Within WC, Al1 Zn3 (P6̄m2, hexagonal) is found to have a V/N of 15 A^3/atom. Nb3 Rh1 (Fm3̄m, cubic) was studied in DFT (r2SCAN), where its room-temperature resistivity equals 22 μΩ·cm. Within DFT-LDA, cadmium tin arsenide (P4̄m2, tetragonal) (ε_biax = +2.4% in the (001) plane) is found to have a calculated band gap of 0.0 eV. As measured, unstrained CdSnAs2 (chalcopyrite, I-42d) has a band gap of 0.26 eV. Ag1 Cu1 (P6̄m2, hexagonal) was studied in hybrid DFT (HSE06), where its lowest optical-branch frequency at the BZ center (negative for an imaginary mode) equals 80.35 cm-1.